{"formula": "Ba4Bi3O12Zn", "sg": "No. 229", "xc": "DFT (r2SCAN)", "mean imaginary dielectric constant ε₂ due to interband transitions at wavelengths of 800 to 2500 nm": 0.38}